compound & symmetry & system & theory & formation enthalpy [eV atom⁻¹] \\
\hline
In$_{2}$BrCl & Pmmn, orthorhombic & superlattice with a 2 + 2 repeat & DFT-PBEsol & -0.7 \\